Calculated properties

Compound, Space group, Functional, Shortest Mn nearest-neighbour distance [Å], Maximum first-shell bond length around manganese [Å]
V₂MnSn₅Si, "C2, No. 5", DFT (r2SCAN), 2.555, 3.333